First-principles data

We ran DFT-r2SCAN on an O atom (bonded to 1 In and 2 Ga; 3.20 Å from the defect) at an O vacancy (charge +2; the missing O was bonded to 2 In and 1 Ga; nearest metals In at 2.1 Å, In at 2.7 Å, Ga at 3.0 Å, Ga at 3.0 Å and Ga at 3.2 Å) in In-Ga-O in the amorphous phase (In:Ga at. ratio 1:1) (remark: such values missed their lab check; a learned potential made the glass; includes a lasting rearrangement of the glass; the sign means little, as η is near 1) and found that its C_Q (e²qQ/h) of ¹⁷O is 4.81 MHz and its electric-field-gradient (EFG) asymmetry η is 0.92.
When an O atom (bonded to 3 Ga; 2.99 Å from the defect) at an O vacancy holding one H (charge +1; as H on metal; the missing O was bonded to 2 Ga and 1 Zn; nearest metals Ga at 1.7 Å, Zn at 3.0 Å, Ga at 3.0 Å, Ga at 3.2 Å and Ga at 3.5 Å) in Ga-Zn-O in the amorphous phase (Ga:Zn at. ratio 2:1) is calculated with LAK on r2SCAN geometries (remark: such values missed their lab check; a learned potential made the glass; includes a lasting rearrangement of the glass), the C_Q (e²qQ/h) of ¹⁷O is 3.84 MHz.
When an O atom (bonded to 1 In and 3 Zn; 3.87 Å from the defect) at interstitial H (charge -1; as a hydroxyl; nearest metals Zn at 2.5 Å, In at 2.6 Å, Zn at 2.9 Å, In at 2.9 Å and Zn at 3.4 Å) in amorphous mixed oxide of indium, gallium and zinc in the atomic proportions 1:1:4 is calculated with LAK on r2SCAN geometries (remark: such values missed their lab check; a learned potential made the glass; metals trap two of the electrons, and in HSE06 such forms are almost never as stable as charge +1; includes a lasting rearrangement of the glass), the C_Q (e²qQ/h) of ¹⁷O is -2.94 MHz.
We ran DFT-r2SCAN on an O atom (bonded to 1 In, 1 Ga and 2 Zn; 3.15 Å from the defect) at interstitial H (charge -1; as H on metal; nearest metals Zn at 1.7 Å, Zn at 1.8 Å, Zn at 1.9 Å, Zn at 2.4 Å and Ga at 3.1 Å) in amorphous In-Ga-Zn oxide (In:Ga:Zn = 1:3:6) (remark: such values missed their lab check; a learned potential made the glass; usually not the lowest form at this charge; includes a lasting rearrangement of the glass) and found that its C_Q (e²qQ/h) of ¹⁷O is -2.42 MHz and its electric-field-gradient (EFG) asymmetry η is 0.75.
We ran DFT-r2SCAN on an O atom (of a hydroxyl; neighbours In at 2.18 Å (which has 6 O), In at 2.19 Å (5 O), In at 2.32 Å (6 O); H at 0.983 Å; 0.98 Å from the defect) at interstitial H (charge +1; as a hydroxyl; nearest metals Zn at 2.3 Å, In at 2.4 Å, In at 2.4 Å, In at 2.6 Å and In at 3.7 Å) in amorphous In-Zn oxide (In:Zn = 5:1) (remark: such values missed their lab check; a learned potential made the glass) and found that its C_Q (e²qQ/h) of ¹⁷O is -4.44 MHz and its electric-field-gradient (EFG) asymmetry η is 0.56.
We ran DFT-r2SCAN on an O atom (bonded to 3 Ga; 1.90 Å from the defect) at an O vacancy holding one H (charge -1; as H on metal; the missing O was bonded to 1 In and 3 Ga; nearest metals Ga at 1.7 Å, Ga at 1.9 Å, Ga at 2.2 Å, In at 2.5 Å and Ga at 3.4 Å) in amorphous In-Ga oxide (In:Ga = 1:2) (remark: such values missed their lab check; a learned potential made the glass; it may ionize in a larger cell; metals trap two of the electrons, and in HSE06 such forms are almost never as stable as charge +1) and found that its C_Q (e²qQ/h) of ¹⁷O is 5.57 MHz and its electric-field-gradient (EFG) asymmetry η is 0.37.
When an O atom (bonded to 4 Ga; 3.82 Å from the defect) at interstitial H (charge +1; as a hydroxyl; nearest metals Ga at 2.3 Å, Ga at 2.5 Å, In at 2.5 Å, Ga at 2.6 Å and Ga at 3.0 Å) in amorphous In-Ga oxide (In:Ga = 1:5) is calculated with HSE06 on r2SCAN geometries (remark: such values missed their lab check; a learned potential made the glass), the C_Q (e²qQ/h) of ¹⁷O is -2.92 MHz.
We ran HSE06 on r2SCAN geometries on an O atom (bonded to 2 Ga and 1 Zn at 1.81 to 1.94 Å) in Ga-Zn-O in the amorphous phase (Ga:Zn at. ratio 1:1) (no defects, quench #3) (remark: such values missed their lab check; a learned potential made the glass) and found that its C_Q (e²qQ/h) of ¹⁷O is -4.67 MHz.